DFT results

r2SCAN gives LaPd2Sb2 (100) (space group P4/nmm) (thickness t = 7.0 Å) (remark: doubtful) a density of states within about 0.2 eV of the Fermi energy of 0.484 states/eV per atom.